First-principles data

According to r2SCAN meta-GGA, a (110)-oriented LaY₇O₁₂ surface [C2/c] has an E_surf of 1.22 J m⁻².